Calculated properties

DFT (PBE) run on L12 Pt₃Cd finished: energy of formation = -0.2 eV per atom
DFT (r2SCAN) run on hcp La (remark: without LO-TO splitting) finished: top optical phonon = 58 cm⁻¹
SevenNet-l3i5 (machine-learned potential) run on WAg₃ (I4/mmm) finished: elastic constant C44 = 61.14 GPa, Poisson's ratio (Hill average) = 0.373, longitudinal speed of sound in a polycrystal = 3.884 km/s, transverse speed of sound in a polycrystal = 1.749 km/s, elastic Debye temperature = 226.4 K
PET-OMat-S (machine-learned potential) run on MgCoF4 (Cmmm) finished: shear modulus (Hill average) = 34.85 GPa, Young's modulus (Hill average) = 93.24 GPa